DFT results

Zn2SiGeSb4 (space group I-4); LAK (remark: doubtful: it includes the strain energy of another functional's geometry); ΔE_mix vs. I-42d ZnGeSb2 and I-42d ZnSiSb2 0.214 meV/atom